Simulation summary

Crystal & Space group & System & Method & Remark & Result & lab value \\
\hline
Mo2S2SeTe & - & As substituting for S (site 2 of 2) in a sheet, 12.5% As & HISS & - & computed largest energy gap near the Fermi level 1.109 eV; computed gap between the highest occupied and lowest unoccupied levels 0.651 eV; total spin magnetic moment of the cell 1 μ_B; largest single-site spin moment (m_max) 0.228 μ_B & - \\
ClCsF2 & C2/m & neutral vacancy on the F sublattice (V(F)), 32 atoms/cell & PBE0 & doubtful & computed largest energy gap near the Fermi level 4.128 eV & - \\
In3AlN4 & P3m1 & - & HSEsol & - & computed largest energy gap near the Fermi level 0.920 eV; computed gap between the highest occupied and lowest unoccupied levels 0.920 eV & - \\
Zr2S3Se & - & sheet & PBEsol & - & computed largest energy gap near the Fermi level 0.675 eV; computed gap between the highest occupied and lowest unoccupied levels 0.675 eV & - \\
CdInSbSe & R3m & - & PBE0 & - & computed largest energy gap near the Fermi level 1.162 eV; computed gap between the highest occupied and lowest unoccupied levels 1.162 eV & - \\
Ba2FeLaO6 & Fm-3m & Sc-for-La substitution (Sc(La)), 1/4 substitution & evGW@r²SCAN & - & computed largest energy gap near the Fermi level 1.745 eV; computed gap between the highest occupied and lowest unoccupied levels 1.745 eV & - \\
K4Ag2SbBi & Amm2 & neutral Ag vacancy, 32-atom cell & PBEsol & - & computed largest energy gap near the Fermi level 0.664 eV; computed gap between the highest occupied and lowest unoccupied levels 0.000 eV & - \\
Mg2O4SnZn & Pm & - & mBEEF & - & computed largest energy gap near the Fermi level 1.692 eV; computed gap between the highest occupied and lowest unoccupied levels 1.692 eV & - \\
KNbO8P2 & C2/c & - & HSE06 & - & computed largest energy gap near the Fermi level 4.408 eV; computed gap between the highest occupied and lowest unoccupied levels 4.408 eV & - \\
HKS & Pmc2_1 & Se-for-S substitution (Se(S)) (site 2 of 2), 1/8 substitution & evGW0@r²SCAN & - & computed largest energy gap near the Fermi level 5.967 eV; computed gap between the highest occupied and lowest unoccupied levels 5.967 eV & - \\
β-NaFeO2-type GeN2Zn & - & Cu-for-Zn substitution (Cu(Zn)), 1/8 substitution & r2SCAN & - & computed largest energy gap near the Fermi level 1.401 eV; computed gap between the highest occupied and lowest unoccupied levels 0.305 eV & undoped GeN2Zn (Pna21): band gap 3.4 eV (direct) \\
AcH6Ir & R-3m & Zr-for-Ac substitution (Zr(Ac)), 1/4 substitution & PBEsol0 & - & computed largest energy gap near the Fermi level 1.802 eV; computed gap between the highest occupied and lowest unoccupied levels 0.000 eV; total spin magnetic moment of the cell 1 μ_B; largest single-site spin moment (m_max) 0.623 μ_B & - \\